1. beta1-Cu3Al in Fm-3m, V substituting for Al, 1 in 8: r2SCAN+rVV10 (remark: doubtful) substitution energy 1.55 eV
2. Y3VO6 in #148: BEEF-vdW theoretical largest eigenvalue gap in the neighborhood of the Fermi level 2.591 eV, theoretical highest occupied to lowest unoccupied eigenvalue gap 0.000 eV
3. FrTe in Pbam, Sb substituting for Te, 1 in 16: DFT (r2SCAN) net spin magnetic moment per cell 1.004 Bohr magnetons, largest atomic spin magnetic moment 0.276 Bohr magnetons
4. In5AlN5As in #1, Cd atom occupying an In lattice site (site 3 of 5), substitution level 1/10: DFT (r2SCAN) density of states N(E) averaged over approximately EF ± 0.4 eV 0.058 states/eV per atom
5. MgNi4P2 in #166: hybrid DFT (HSE06) density of states N(E) averaged over approximately EF ± 0.2 eV 0.419 states/eV per atom
6. Au2Ag6Sb in #71, (0 1 0)-oriented surface, film 4.3 angstroms in thickness: DFT (r2SCAN) density of states N(E) averaged over approximately EF ± 0.2 eV 0.339 states/eV per atom
7. NaBaGaF6 in #149, Pb atom occupying a Na lattice site, substitution level 1/6: hybrid DFT (HSE06) cell length a 5.678 angstrom, lattice parameter c 5.339 angstrom, average of the 6 shortest interatomic distances from the doping site 2.562 angstrom, volume change per atom 2.173 %
8. MnPdO4 in #12: rVV10 (remark: not the ground state) V/N 11.2 Å^3/atom